{"compound": "otherwise adsorbate-free GaP(110)", "system": "reaction AsH2* → AsH* + H* (decomposition of an adsorbed fragment; the group's H moves to a surface P atom that is three or more bonds from its site, and its As atom bonds to a surface P atom that is three or more bonds from its site) at two bonded surface atoms (Ga-AsH2 and P-H), A_cell = 1.25 nm²", "method": "r²SCAN+rVV10", "remark": "the saddle may be that of another motion; charges from the smooth valence density", "net charge on the reacting As atom from Bader analysis of the transition state [e]": -0.26, "net charge on the reacting H atom from Bader analysis of the transition state [e]": -0.32}